magnesium-doped tetragonal Hf0.5Zr0.5O2 (space group P42/nmc) with Mg on 3.12% of its cation sites and compensating vacancies on 1.56% of its O sites, εxx = εyy = -1% referred to the polar phase's (111) plane, this phase's own lowest-energy orientation, one SQS realization, Zr16Hf15MgO63 by r²SCAN+rVV10 (remark: the tetragonal cell is distorted, and is tetragonal only on average) -> Q_Bader(Mg), mean 1.77 e, Q_Bader(Hf), mean 2.73 e, Q_Bader(Zr), mean 2.69 e, Q_Bader(O), mean -1.36 e